| crystal | symmetry | system | functional | result |
|---|---|---|---|---|
| Hg2Cd4Se2TeS3 | C2, #5 | P = 6 GPa | HSE06 | longest Cd–X distance (X = first-shell neighbor) 2.720 Å; ΔV/V0 -8.948 % |
| Cd3HgSn4S4 | Cm | -1% uniaxial strain along [001] | PBEsol | longest Cd–X distance (X = first-shell neighbor) 3.440 Å; average strain perpendicular to the loading direction 0.363 % |
| ZnCd3Se3Te | Pm, #6 | under biaxial strain of -1.6% in the (010) plane | HSE06 | longest Cd–X distance (X = first-shell neighbor) 2.811 Å; strain perpendicular to the (010) plane 1.647 % |
| Cd2CaCs2Se4 | C2/m, #12 | under biaxial strain of -2% in the (010) plane | r²SCAN | longest Cd–X distance (X = first-shell neighbor) 2.764 Å; strain perpendicular to the (010) plane 1.323 % |
| Cd2CaCs2S4 | C2/m, #12 | -1.2% uniaxial deformation along [100] | r²SCAN | longest Cd–X distance (X = first-shell neighbor) 2.661 Å; average strain perpendicular to the loading direction 0.267 % |
| ZnCdSeTe | I212121, #24 | - | HSE06 | longest Cd–X distance (X = first-shell neighbor) 2.799 Å |